crystal; space group; system; method; electron effective mass [m_e]
Mg3TeSe2; Immm, no. 71; biaxially strained by -2% in the (010) plane; WC; 0.27
C6N6O3; P2_1, no. 4; pressurized to 2 GPa; r²SCAN+D3(BJ); 2.24